Calculated properties

DFT-HSE06 gives In4As3N (Pm-3m) (remark: doubtful: the cell and its end members may not have kept one structure) an energy of mixing from InN and InAs in the Fm-3m structure of 318.9 meV/atom.